We ran PET-OMAD-S (machine-learned potential) on Mg₃Zn₃Se₄Te₂ in P3m1 and found that its bulk modulus K is 48 GPa.